Computed values

SiCl4 on bare C-type (bixbyite) Y2O3(111), coverage 0.52 per nm², reacted: split into SiCl3 (on O) and Cl (on Y), 1 Si-Cl bond opened / RPBE-D3//r²SCAN+rVV10 (remark: not checked against measurements; other products may be lower) / reactive adsorption energy E_ads vs. gas-phase adsorbate (more negative = stronger binding) -3.47 eV
clean Ag(111) single-crystal surface, ordered monolayer of the thiol C2H6S (R-SH → RS* + ½ H2, R = ethyl), 5.56 molecules/nm², 2 per cell / rev-vdW-DF2 (remark: this kind of calculation missed its lab check; without the metal adatoms that real thiolates bind) / film thickness from the topmost atom of the uncoated substrate to the topmost atom of the monolayer, ignoring hydrogen 4.4 Å
bare NiAl(110), P atom (bonded to 2 Ni and 2 Al of the surface) of reacted PCl3 (split into P (on Al and Ni) and 3 × Cl (on Al and Ni)), coverage 1.08 per nm² / r²SCAN on r²SCAN+rVV10 geometries (remark: other products may be lower) / atoms-in-molecules (AIM) charge on P in the ground state -0.98 e / Bader charge on core-ionised P, counting the hole's positive charge -1.06 e / adsorbate's uptake of Bader electrons in response to core ionisation (overstates the charge transfer) 1.09
amorphous ternary oxide containing indium and zinc in a mole ratio of 1 to 2, O atom (bonded to 2 In and 2 Zn; 3.70 Å from the defect) at an O vacancy (charge 0; the missing O was bonded to 1 In and 3 Zn; nearest metals In at 1.9 Å, Zn at 2.0 Å, Zn at 2.5 Å, Zn at 2.6 Å and Zn at 3.3 Å) / r2SCAN (remark: not checked against measurements; a learned potential made the glass; the structure isn't a minimum in HSE06; includes a lasting rearrangement of the glass; with the core hole its sign may differ) / initial-state oxygen 1s core-electron binding energy minus its mean value in the film without defects 0.19 eV / O 1s binding energy shift without final-state effects, relative to the same atom in the absence of the defect 0.15 eV
cation-codoped polar orthorhombic ZrO2 containing La (6.25% of cation sites) and Nb (6.25% of cation sites), (001) layer strained biaxially by 0%, random alloy modelled by a single Zr28La2Nb2O64 SQS, no domain walls, long axis as 1 and polarization direction as 3, fluorite taken as the nonpolar reference / r2SCAN (remark: not checked against measurements) / elastic tensor component C11 303 GPa / elastic tensor component C22 367 GPa / elastic tensor component C33 359 GPa / elastic tensor component C23 125 GPa / elastic tensor component C13 91 GPa / elastic tensor component C12 118 GPa
gas-phase dissociative ionization e⁻ + SbH2(OEt) → SbH2⁺ + OEt + 2 e⁻ / r²SCAN-D4//ωB97X-D3(BJ) (remark: not checked against measurements; a structure keeps a stray imaginary mode) / 0 K thermochemical limit for the reaction 11.37 eV
dried amorphous SiO2, with strained, exposed Si and 1.4 free OH per nm², band of the antisymmetric deformation of CH3 bonded to Si (6 modes per cell) at the reacting site after the step O-H* + SiMe3(NMe2) → O-SiMe3* + HNMe2, 1.5 nm² cell / r²SCAN+rVV10 (remark: such values missed their lab check in r2SCAN+rVV10; one small patch, and a learned potential made the glass; the product may have lower forms) / intensity-weighted mean harmonic frequency 1448 cm⁻¹ / ω_harm (D in place of H) 1045 cm⁻¹
InF3(01-12), reaction In* + 3 F* + 3 CH4(g) → In vacancy + In(CH3)3(g) + 3 HF(g) at a top In atom (originally bonded to 6 F), 1.17 nm² cell / RPBE//r²SCAN+rVV10 (remark: r2SCAN+rVV10 missed its lab check on which materials etch) / overall reaction energy, normalised to the number of atoms removed 5.97 eV